hybrid DFT (HSE06) predicts that substitutional Rh on the Al site (RhAl) in alpha-Al2O3 (charge -2, spin 1, about C3 symmetry, nucleus: Rh with 6 O at 2.13 to 2.27 Å, part of the defect and with the most spin) (remark: transition-metal guests' couplings missed their lab check; the orbital term is left out, and may be large) has a smallest-magnitude principal value of the ¹⁰³Rh hyperfine tensor of 66.5 MHz, an intermediate-magnitude principal value of the ¹⁰³Rh hyperfine tensor of 66.5 MHz, a largest-magnitude principal value of the ¹⁰³Rh hyperfine tensor of 71.0 MHz and a core-polarization contribution to the ¹⁰³Rh Fermi-contact hyperfine term of 16.0 MHz.
r2SCAN+rVV10 gives the band of the bend of OH bonded to Si (the higher in wavenumber of 2 such; one mode per cell) at the reacting site after the step O-H* + Hf(OMe)4 → O-Hf(OMe)3* + MeOH on α-cristobalite SiO2(101) surface with 4.9 single silanol groups per nm² (1.6 nm² cell) (remark: the product may have lower forms) a proportion of the band due to the named motion of 79 %.
PBEsol on HSE06 geometries gives substitutional Ni on the Hf site (NiHf) in hafnon (HfO4Si) (charge -2, spin 1, about C2v symmetry, nucleus: Ni with 6 O at 2.07 to 2.20 Å, part of the defect and with the most spin) (remark: transition-metal guests' couplings missed their lab check; much of the isotropic part may be the PAW potential's error; the orbital term is left out, and may be large) an isotropic component of the nickel-61 hyperfine tensor of 57.0 MHz.
r2SCAN molecular dynamics gives a recoiling N atom in Si2N2O (sinoite structure, axes c < b < a, bonded to 3 Si, 200-atom cell at 0 K, kicked about 3° off the line of one of its bonds, towards that neighbour, 3° from pointing at a bonded neighbour, 167° from the c axis, on a line that passes 0.1 Å from the Si atom 1.7 Å ahead, one trajectory after a recoil of 74 eV) a number of nitrogen vacancies remaining of 1, a number of oxygen vacancies remaining of 0.00, a number of silicon vacancies remaining of 0.00, a number of surviving interstitials, off-site atoms and antisites of 3, a number of atoms that replaced another atom of the same element of 1 and a final PKA displacement of 2.9 angstrom.
hybrid DFT (HSE06) gives interstitial O close to the interfaces between SiO2 and both polar basal faces of 4H-SiC (model 3) (1.0 Å into the amorphous SiO2 from interface 1, the Si face, (0001), of 4H-SiC against SiO2, bonded to 2 Si at charge 0, bonded to 2 Si at charge -2) (remark: one site in one model; one charge is only metastable; the defect moves or rebonds away from this site; this method missed its lab check) an ε(0/-2) − E_VBM, 4H-SiC of 3.66 eV, a 0/-2 transition level below the CBM of 4H-SiC of -0.52 eV, an ε(0/-2) − E_VBM, a-SiO2 of 6.21 eV and a (0/-2) charge transition level below the CBM of amorphous SiO2 of 1.26 eV.
ωB97M-V/C-PCM//B3LYP-D4 gives the aqueous cleavage of the Sn-O bond of Sn(OH)3-OSn(OH)3 (a cluster model of SnO2) by OH⁻ (6 further explicit waters, etchant at 1 mol/L, hydrolysis) (remark: this method missed its lab check; includes the metal's uptake of water; the metal may hold too few waters; forms with a further bridge, which can be much lower, were left out) a product-complex free energy at 25 °C, referenced to the free reactants of -161.6 kJ/mol.
LAK on r2SCAN geometries predicts that an O atom (bonded to 4 Zn; 2.86 Å from the defect) at interstitial H (charge -1; as H on metal; nearest metals Zn at 1.7 Å, Zn at 1.8 Å, Zn at 2.8 Å, Zn at 3.3 Å and Zn at 3.4 Å) in a-Ga-Zn-O (cation ratio Ga:Zn = 1:5) (remark: such values missed their lab check; a learned potential made the glass; usually not the lowest form at this charge) has a C_Q (e²qQ/h) of ¹⁷O of 2.22 MHz.
HSE06 ΔSCF gives a Si atom (bonded to 3 Si at 2.35 to 2.36 Å; 0.0 Å from the defect's centre; 0.7 Å into the Si from the interface) at a Si dangling bond (backed by three Si, a centre of the Pb family) (charge -1; 0.7 Å into the Si from the interface) in a stack of SiO2 on Si(111) (remark: atoms' shifts narrowly missed their lab check; one small model of the interface; the frozen core made Si's shifts 12% too large in test molecules) a Si 2p CLS vs. the average BE inside defect-free Si of -1.58 eV.
RPBE gives Ru substituting for Al at the coincidence interface of NiAl(110) with bcc Ta(110) (one solute atom per 0.70 nm², matched at 2:3 surface cells, rotated by 0°, Ta strained by 0.1% and 0.1%) (remark: the same calculation in r2SCAN missed its lab check; an idealized interface, with no sites tried inside the Ta; the conductor would break within itself first) a Rice-Wang ΔW_sep per solute, solute retained on the cleaved Ta surface (< 0 embrittling) of 0.98 eV.
r2SCAN ΔSCF on HSE06 geometries predicts that an O atom (bonded to 3 Al at 1.75 to 1.85 Å; 3.1 Å from the defect's centre; 1.9 Å into the amorphous Al2O3 from the interface) at an As dangling bond (backed by two Ga and one As) (charge -1; 0.7 Å into the GaAs from the interface) in a stack of Al2O3/As-terminated GaAs(001) (remark: atoms' shifts narrowly missed their lab check; one small model of the interface) has an O 1s binding energy shift relative to the average inside the defect-free amorphous Al2O3 of 0.02 eV.
r2SCAN+rVV10 gives Ce-doped polar orthorhombic Hf0.5Zr0.5O2 (Pca2₁) with Ce on 12.5% of cation sites ((001) film at +2% biaxial strain, one quasi-random Hf14Zr14Ce4O64 cell, uniform polarization reversal with oxygen crossing the cation planes, through Pbcm) an average anion displacement during polarization switching, measured against the cations of 0.776 angstrom and a mean effective charge of an anion over its switching displacement of -2.10 e.
DFT (r2SCAN) gives an O atom (bonded to 2 In, 1 Ga and 1 Zn at 1.89 to 2.25 Å) in amorphous In-Ga-Zn oxide (In:Ga:Zn = 2:1:3) (defect-free, quenched sample 4) (remark: such values missed their lab check; a learned potential made the glass) a C_Q (e²qQ/h) of ¹⁷O of -4.11 MHz and an asymmetry ηQ of the quadrupole coupling tensor of 0.51.
LAK on r2SCAN geometries predicts that an In atom (bonded to 5 O; 3.64 Å from the defect) at an O vacancy (charge +2; the missing O was bonded to 2 In and 1 Zn; nearest metals Zn at 2.3 Å, In at 2.3 Å, In at 2.5 Å, Zn at 3.0 Å and Zn at 3.1 Å) in a-In-Zn-O (cation ratio In:Zn = 5:1) (remark: such values missed their lab check, which had only other elements; a learned potential made the glass; the sign means little, as η is near 1) has a ¹¹⁵In quadrupole coupling C_Q (eQV_zz/h) of 150 MHz.
RPBE//rev-vdW-DF2 predicts that adsorbed H atom on MnP-structured RhSi(011) (setting b < a < c) with Si termination and a precoverage of 8.8 Cl per nm² (1.58 nm² cell) (remark: the same calculation in rev-vdW-DF2 missed its lab check on clean surfaces) has a formation energy w.r.t. H2 gas of -0.15 eV and a change in adsorption energy relative to the clean surface (positive = weaker binding) of 0.08 eV.
r2SCAN+rVV10 gives the reaction HBr(g) → Br(surface) + 1/2 H2(g) on clean Mo(211) surface after uptake of 16.5 Br atoms/nm² (0.97 nm² cell) (remark: this method missed its lab check; a rebuilt layer, which a real surface needn't reach; r2SCAN+rVV10's magnetism here may be an artefact) an integral reaction energy at this coverage, averaged from zero coverage of -1.18 eV.
PBEsol with a finer k-mesh on r2SCAN+rVV10 geometries predicts that wurtzite Al0.67Sc0.33N(0001) sandwiched between short-circuited Ru(0001) electrodes (8 cation planes thick, ordered alloy with zigzag chains of the rarer cation, hcp Ru strained to fit the film, abrupt single-domain model, with 1/3 N added for each outermost cation at its top interface, at the top electrode) (remark: the same calculation in r2SCAN+rVV10 missed its lab check; includes any change in the interface's bonding) has a change in the interfacial barrier EC − EF on ferroelectric switching (P away from minus toward the electrode) of 0.05 eV.
BEEF-vdW on rev-vdW-DF2 geometries gives an ordered monolayer of the aminosilane C15H35NOSi (O-H* + R-SiMe2(NMe2) → O-SiMe2R* + HNMe2, R = 11-hydroxyundecyl) on 4H-polytype SiC(0001) with every topmost Si atom bearing one OH (3.05 molecules per nm², 1 per cell) (remark: not checked against measurements; on the hexagonally stacked one of this polytype's two terraces) a ΔE_rxn per molecule (vs uncoated surface + gas, negative if favourable) of -0.63 eV.
harmonic transition-state theory on RPBE//rev-vdW-DF2 gives the reaction Ru(EtCp)(dmpd)* → Ru(CH3C(CH2)CHC(CH2)CH2)(EtCp)* + H* on Ru(10-15) precovered with 11.8 H per nm² (1.69 nm² cell, dmpd: 2,4-dimethylpentadienyl) (remark: may be too fast, as any rise to the separated fragments isn't counted) a log10(reaction probability per collision from the gas) at 300 °C, site blocking by the layer ignored of -14.2.
PBEsol ΔSCF on r2SCAN+rVV10 geometries predicts that an F atom (bonded to B, and to Hf of the surface) of intact adsorbed BF3 on surface-fluorinated (-111)-oriented monoclinic HfO2 (fluorine areal density 18.3 nm⁻²) (coverage 0.76 per nm²) (remark: not checked against measurements; the surface is metastable, as it has a lower form; a bond of the surface opens) has a F 1s binding energy minus that of F bonded to B in gaseous BF3 of -1.55 eV.
hybrid DFT (HSE06) predicts that Te on Si's site next to interstitial F in diamond cubic Si in Fd-3m (charge 0, spin 1/2, about C3v symmetry, nucleus: Si with 4 Si at 2.35 to 2.36 Å, 5.79 Å from the atom with the most spin, mean of 6 alike) (remark: the cell is far too small for this state; sensitive to the k-mesh) has a Voronoi spin population of the atom of 0.007 electrons, a s contribution to the site's PAW-sphere spin magnetisation of 0.002 electrons and a p-projected spin magnetization within the atom's PAW sphere of 0.001 electrons.
RPBE//rev-vdW-DF2 gives the surface step ZrI4* + AlI3* → AlI4* + ZrI3* at the Al-terminated (110) facet of D0_23-type ZrAl3 (remark: this method puts whole depositions too far uphill) a reaction energy for separately adsorbed reactants and products of 1.00 eV.
RPBE predicts that Ru diffusion along the coincidence interface of Cu(111) with Si-terminated 3C-SiC(111) (matched at 13:9 surface cells, rotated by 13.9°, SiC strained by -1.4% and -1.4%) (remark: the same calculation in r2SCAN missed its lab check; an idealized interface) has a relative stability of substitutional Ru (energy above the lowest-energy Ru state there) of 0.00 eV.
RPBE on r2SCAN geometries predicts that Cd migration by the vacancy mechanism in Cu in Fm-3m (on Cu's site, paired with a vacancy of Cu) (remark: the same calculation in r2SCAN missed its lab check on differences between solutes) has an intrinsic diffusion activation energy (equilibrium vacancies) of 1.42 eV and an activation energy for diffusion with a frozen-in vacancy concentration of 0.45 eV.
LAK on r2SCAN+rVV10 geometries predicts that V-substituted 2H-MoTe2 (P63/mmc, 3.12% of Mo replaced, N_V = 4.1×10²⁰ cm⁻³) (bulk layered crystal, periodic array of neutral dopants, at the undoped r2SCAN+rVV10 lattice, no spin-orbit coupling) (remark: not checked against measurements) has a ΔEV on doping (host-core aligned) of 0.054 eV, a spectral weight retained by the valence band edge of 90 %, a V-projected weight of the valence-band edge of 5.6 %, a minority-spin VBM minus majority-spin VBM of 0.021 eV, a doping-induced conduction band edge shift (aligned at the host cores) of 0.020 eV and a CBM spectral weight of 99 %.